| Crystal | Case | Functional | Remark | Result |
|---|---|---|---|---|
| the reactant complex of the gas-phase reaction Hf(CH3O)(MeCp)2(CH3) + B(OH)(OSiH3)2 → Hf(OB(OSiH3)2)(MeCp)2(CH3) + CH3OH | singlet; second reactant: a molecular model of boron's hydroxyl; surface modeled: silica | PW6B95-D3(BJ)//ωB97X-D3(BJ) | not checked against measurements | enthalpy relative to the separated reactants at 298 K -41.5 kJ mol⁻¹ |
| the reaction CCHO* → CCO* + H* on Ru(10-15) | - | harmonic transition-state theory on r²SCAN+rVV10//rev-vdW-DF2 | the same calculation in rev-vdW-DF2 missed its lab check on barriers | log10 of the rate constant of the forward reaction in s⁻¹ at 200 °C 5.8; log10 of the rate constant of the forward reaction in s⁻¹ at 300 °C 7.1; log10 of the rate constant of the forward reaction in s⁻¹ at 400 °C 8.1; log10 of the reverse rate coefficient in s⁻¹ per surface site at 300 °C, for unit coverages of the reacting species 6.1 |